Computed values

compound & system & functional & remark & Mo 3d5/2 core-level binding energy (CLBE, Fermi-level reference, aligned to one measured peak) [eV] & Mo 3d5/2 binding energy shift relative to the substrate peak [eV] \\
\hline
Mo(110)-(2×1)-O (θ = 1/2, 3-fold hollow sites) & surface Mo atom (bonded to O and 10 Mo, and to F of the adsorbate; 1.1 Å below the adsorbate-free surface's top heavy atom; one of 3 alike) beside intact adsorbed hexafluorobutadiene, coverage 0.89 × 10¹⁴ cm⁻² & PBEsol ΔSCF on r²SCAN+rVV10 geometries & its lab check passed, but had no case like this; a bond of the surface opens & 228.11 & 0.21 \\